DFT results

## clean Si(001)-(2×1) surface, reaction SiH3Cl(g) → SiH2Cl* + H* (dissociative adsorption) at the two atoms of one dimer (bare Si and bare Si), surface cell area 2.36 nm²
RPBE//r2SCAN+rVV10 results
remark: r2SCAN+rVV10 missed its lab check on barriers
transition-state energy relative to the adsorbed state: 0.15 eV
relative energy of the transition state (zero = separated reactants): 0.13 eV
E<sub>a</sub>,rev: 1.77 eV

## gas-phase reaction RuO → Ru + O
CCSD(T)//PBE0-D3(BJ) results
remark: not checked against measurements; spin-orbit coupling is treated only roughly; a large T1 diagnostic
bond-breaking enthalpy at 298 K: 461.5 kJ/mol

## amorphous indium-zinc oxide (1:3 In:Zn), In atom (bonded to 6 O; to 5 O without the defect; 3.85 Å from the defect) at an O vacancy holding one H (charge +1; as H on metal; the missing O was bonded to 1 In and 3 Zn; nearest metals Zn at 1.9 Å, Zn at 2.0 Å, In at 2.3 Å, Zn at 2.4 Å and Zn at 3.1 Å)
HSE06 on r2SCAN geometries results
remark: such values missed their lab check, which had only other elements; a learned potential made the glass
¹¹⁵In NMR quadrupolar coupling parameter C_Q: 281 MHz

## SiF4 adsorbed on bare TiN(100), coverage 0.86 per nm², intact
r2SCAN+rVV10 results
closest bonding distance of adsorbate F to surface Ti: 2.31 Å
closest bonding distance of adsorbate Si to surface N: 1.71 Å
largest change in Si-F bond length on adsorption: 0.116 Å